Compound  Space group  Theory  Pugh's ratio B/G  Longitudinal sound velocity [km s⁻¹]  Shear wave velocity [km s⁻¹]  Debye velocity [km s⁻¹]  Debye temperature [K]  κ<sub>min</sub> [W/m·K]
Ti(SO<sub>4</sub>)<sub>2</sub> (titanium(IV) sulfate)  R3, rhombohedral  r2SCAN  1.83  5.50  3.09  3.44  431  1.1
Sr<sub>2</sub>MgSb<sub>2</sub>  Cmc2<sub>1</sub>, orthorhombic  r2SCAN+rVV10  1.64  3.81  2.21  2.45  226  0.44